First-principles data

When the reaction GeH3C4H9(g) → GeH2C4H9* + H* (dissociative adsorption) at neighbouring atoms of two dimers in one row (bare Ge and bare Ge) on clean germanium (001) surface with a 2×1 reconstruction (lateral cell area of 2.56 nm²) is calculated with RPBE//r2SCAN+rVV10 (remark: not checked against measurements), the pre-reaction adsorption energy, negative when bound is 0.30 eV. When the etch step (*Si)2(*SiBr)SiBr + F2(g) → (*Si)2SiBrF + *SiBrF (F2 breaking the Si-Si dimer bond) on Si(100)(2×1) with two Br atoms per dimer (one on each Si) (1.18 nm² slab model) is calculated with HSE06-D3(BJ)//r2SCAN+rVV10 (remark: not checked against measurements), the initial-state adsorption energy Ead (negative for binding) is 0.05 eV, the E_rxn (product minus isolated reactants) is -6.06 eV and the ΔE_rxn (separated reactants → product, best site found) is -6.26 eV. When the reaction N-H* + SiH3(NiPr2) → N-SiH3* + HNiPr2 (first ligand exchange) on aminated monoclinic HfO2(001), with 3.8 bridging NH2 and 3.8 bridging OH per nm² (lateral cell size 1.06 nm²) is calculated with HSE06-D3(BJ)//r2SCAN+rVV10 (remark: not checked against measurements), the reactant Ead (negative for exothermic adsorption) is -0.90 eV, the ΔE_rxn (separated reactants → separated products) is 0.52 eV, the reaction energy at the best site found, after byproduct desorption and relative to the separated reactants is -0.36 eV, the energy change on going from infinitely separated reactants to surface-bound products, before any desorb is -0.54 eV and the energy cost of releasing the product molecule from the surface into the gas phase is 1.06 eV. We ran HSE06-D3(BJ)//r2SCAN+rVV10 with a ωB97M-V cluster correction on the etch step (*O)2SiF2 + CH3F(g) → (*O)SiF3 + *OCH3 (CH3F breaking the Si-O back bond; once the site has reacted with 1 HF) on a-SiO2 (4.1 F/nm²) (at the Si atom initially bonded to two F (1.56, 1.57 Å) and two O (1.60, 1.60 Å), 1.60 Å bond cleaved, 1.45 nm² surface cell) (remark: not checked against measurements; one patch of a glass that a learned potential made; one site of one small amorphous model; the surface is metastable, as it has a lower form) and found that its initial-state adsorption energy Ead (negative for binding) is -0.30 eV and its E_rxn (product minus isolated reactants) is -0.42 eV. We ran HSE06-D3(BJ)//r2SCAN+rVV10 on the reaction N-H* + SiH3Me → N-SiH2Me* + H2 (first ligand exchange) on β-Si3N4(0001) (NH2: 6.0/nm², NH: 6.0/nm²) (lateral cell size 1.50 nm²) (remark: not checked against measurements) and found that its reactant Ead (negative for exothermic adsorption) is -0.35 eV, its ΔE_rxn (separated reactants → separated products) is -0.71 eV, its energy change on going from infinitely separated reactants to surface-bound products, before any desorb is -0.75 eV and its energy cost of releasing the product molecule from the surface into the gas phase is 0.04 eV. When the reaction CH3Cl(g) → CH3* + Cl* (dissociative adsorption) at the two atoms of one dimer (bare Si and bare Si) on 3C-SiC(001)-2×1 with H on all other surface sites (lateral cell area of 1.52 nm²) is calculated with rev-vdW-DF2//r2SCAN+rVV10 (remark: not checked against measurements), the pre-reaction adsorption energy, negative when bound is -0.65 eV and the energy change on going from the separated reactants to the product is -4.20 eV. We ran r2SCAN+rVV10 on the etch step *GaBr2 + HBr(g) → *GaBr2-Br + H (on 1 O) (HBr splitting its H-Br bond; once the site has reacted with 2 HBr) on adsorbate-free β-Ga2O3(010) (1.37 nm² slab model) (remark: not checked against measurements; the surface is metastable, as it has a lower form) and found that its initial-state adsorption energy Ead (negative for binding) is -0.41 eV. When the reaction O-AlMeCl* + O3 → O-AlCl(CH2-OOOH)* (oxidant's insertion; following O-H* + AlMe2Cl → O-AlMeCl* + CH4; the grafted Al is bonded to one O and two OH of the surface) on hydroxyl-terminated α-Al2O3(0001), 15.3 bridging OH per nm² (lateral cell area of 1.37 nm²) is calculated with HSE06-D3(BJ)//r2SCAN+rVV10 (remark: not checked against measurements), the pre-reaction adsorption energy, negative when bound is -0.11 eV and the energy change on going from the separated reactants to the product is -2.32 eV. When the etch step (*C)3CH + I(g) → (*C)3C• + HI(g) (I• taking H) on fully hydrogen-covered diamond(111), a single H on each outermost C (A = 0.88 nm² per surface cell) is calculated with HSE06-D3(BJ)//r2SCAN+rVV10 (remark: not checked against measurements; its electronic state is in doubt; the gas has taken charge in one state, which semilocal DFT tends to put too low; without the halogen atom's spin-orbit coupling), the binding energy of the reactant on the surface before reaction (negative if bound) is -0.54 eV. When the etch step (*Si)Si(OH)3 + H2O(g) → *SiH + Si(OH)4(g) (H2O breaking the last Si-Si back bond; once the site has reacted with 2 H2O) on H-terminated Si0.5Ge0.5(100)-(2×1) with one H per dimer atom (cleaving the 2.35 Å bond of the Si initially bound to O (1.63, 1.64, 1.64 Å) and a second Si (2.35 Å), 1.22 nm² slab cell) is calculated with HSE06-D3(BJ)//r2SCAN+rVV10 with a CCSD(T) cluster correction (remark: not checked against measurements; one random arrangement of the alloy), the initial-state adsorption energy Ead (negative for binding) is -0.38 eV. When the reaction CCl4(g) → CCl3* + Cl* (dissociative adsorption; CCl3 goes to the Sb atom and Cl to the Al atom) at two bonded surface atoms (bare Al and bare Sb) on bare AlSb(110) surface (lateral cell area of 1.61 nm²) is calculated with RPBE//r2SCAN+rVV10 (remark: not checked against measurements), the pre-reaction adsorption energy, negative when bound is 0.29 eV and the energy change on going from the separated reactants to the product is -1.47 eV. When the reaction NH3(g) + CH3* → NH2* + CH4(g) (exchange with a surface group; the molecule's H atom bonds to the surface group's C atom, and the rest of the molecule stays on the surface) at a surface Ga atom on otherwise unpassivated GaN(10-10) surface (neighbouring N capped by H, 1.32 nm² simulation cell) is calculated with r2SCAN+rVV10 (remark: not checked against measurements), the pre-reaction adsorption energy, negative when bound is -1.69 eV, the ΔE_rxn from the separated reactants to the separated products is -0.45 eV, the reaction energy excluding product desorption (separated reactants to adsorbed products) is -0.75 eV and the E_des (product) is 0.30 eV. When the reaction H2O(g) + CH3* → OH* + CH4(g) (exchange with a surface group; the molecule's H atom bonds to the surface group's C atom, and the rest of the molecule stays on the surface) at a surface In atom on H-passivated InN(0001), except at the reaction site (θ(H) = 3/4, H adsorbed on a neighbouring In atom, in-plane cell area 1.30 nm²) is calculated with ωB97M-V//r2SCAN+rVV10 (remark: not checked against measurements), the pre-reaction adsorption energy, negative when bound is -1.17 eV, the ΔE_rxn from the separated reactants to the separated products is -0.89 eV, the reaction energy excluding product desorption (separated reactants to adsorbed products) is -0.90 eV and the E_des (product) is 0.01 eV. When the reaction O-H* + Si2Cl6 → O-Si(SiCl3)Cl2* + HCl (first ligand exchange; SiCl3 = trichlorosilyl) on AlN(10-10), with one OH on each top Al and one H on each top N (0.93 nm² cell) is calculated with r2SCAN+rVV10 (remark: not checked against measurements), the pre-reaction adsorption energy, negative when bound is -0.67 eV, the ΔE_rxn from the separated reactants to the separated products is -0.83 eV, the E(separated products, best site found) − E(separated reactants) is -0.96 eV, the reaction energy excluding product desorption (separated reactants to adsorbed products) is -1.02 eV and the E_des (product) is 0.19 eV. We ran HSE06-D3(BJ)//r2SCAN+rVV10 on the reaction O-H* + AlCl3 → O-AlCl2* + HCl (first ligand exchange) on hydroxylated anatase TiO2(001) (4.7 terminal OH nm⁻²) (lateral cell area of 1.28 nm²) (remark: not checked against measurements) and found that its pre-reaction adsorption energy, negative when bound is -2.38 eV, its ΔE_rxn from the separated reactants to the separated products is -1.72 eV, its reaction energy excluding product desorption (separated reactants to adsorbed products) is -2.08 eV and its E_des (product) is 0.35 eV. When the reaction Zn(CH3)2(g) → ZnCH3* + CH3* (dissociative adsorption; ZnCH3 goes to the As atom and CH3 to the Ga atom) at two bonded surface atoms (bare Ga and bare As) on bare GaAs(111)A-(2×2) (lateral cell area of 1.66 nm²) is calculated with r2SCAN+rVV10 (remark: not checked against measurements), the pre-reaction adsorption energy, negative when bound is -0.50 eV and the energy change on going from the separated reactants to the product is -1.72 eV.